Simulation summary

Cu(111) (clean surface), surface Cu atom (bonded to 9 Cu, and to N of the adsorbate; 0.2 Å above the adsorbate-free surface's top heavy atom) beside intact adsorbed HNEtMe, coverage 1.14 per nm² by r²SCAN ΔSCF on r²SCAN+rVV10 geometries (remark: its lab check passed, but had no case like this) => core-level Cu 2p3/2 binding energy (from the Fermi level, calibrated to one measured line) 932.48 eV, core-level Cu 2p3/2 binding-energy shift (relative to the substrate's own line) -0.32 eV, initial-state part of the Cu 2p3/2 shift (relative to the substrate's own line) -0.25 eV, final-state (screening) part of the Cu 2p3/2 shift (relative to the substrate's own line) -0.07 eV